formula, case, method, closest bonding distance of adsorbate N to surface Ni [Å]
nitrogen adatom on a clean nickel (100) surface, coverage 1.04 per nm², r2SCAN+rVV10, 1.82